Computed values

Ga2AlLa3Ca6N3 (C2/m) / PET-MAD-S 1.6 (machine-learned potential) / highest zone-centre vibration of the computed cell 389.6 cm⁻¹ / energy of mixing from Ca2LaAlN and Ca2LaGaN in the P4/mmm structure 0.489 meV/atom
Sn2SbTe3Se (C2) / SevenNet-0 (machine-learned potential) / highest zone-centre vibration of the computed cell 146.8 cm⁻¹ / energy of mixing from Sn2SbSe4 and Sn2SbTe4 in the Fdd2 structure 12.12 meV/atom